Calculated properties

N12 run on MgCu5O8 in I-4m2, No. 119, Au incorporated on the Cu sublattice (AuCu) (4-fold site), 1/10 substitution (remark: not the ground state; doubtful: it includes the strain energy of another functional's geometry) finished: substitution energy = 2.0 eV
WC run on TiGeO4 in P21212, Sb substituting for Ge, 1 in 8 (remark: doubtful: it includes the strain energy of another functional's geometry) finished: substitution energy = 2.1 eV
PET-OMat-S (machine-learned potential) run on MnFe5Co6 in C2/m, Pt substituting for Co (next to 6 Fe and 2 Mn), 1 in 12 finished: substitution energy = -0.1 eV
DFT-r2SCAN run on hafnium diboride in P-3m1, No. 164, Sn incorporated on the Hf sublattice (SnHf), 1/18 substitution finished: substitution energy = 7.4 eV
DFT-HSE06 run on double perovskite strontium aluminum niobate, In incorporated on the Sr sublattice (InSr), 1/8 substitution (remark: doubtful: it includes the strain energy of another functional's geometry) finished: substitution energy = 6.1 eV
DFT-r2SCAN run on MgLa2GeO6 in R-3, No. 148, Re incorporated on the Ge sublattice (ReGe), 1/4 substitution (remark: doubtful: two programs disagree under PBEsol) finished: substitution energy = 1.5 eV
DFT-HSE06 run on TiVW4N6 in Pm, No. 6, C incorporated on the N sublattice (C_N) (site 4 of 6), 1/12 substitution finished: substitution energy = 0.0 eV
DFT-r2SCAN run on FeSeS in P2_1/c, No. 14, Sb incorporated on the S sublattice (SbS), 1/8 substitution finished: substitution energy = 1.9 eV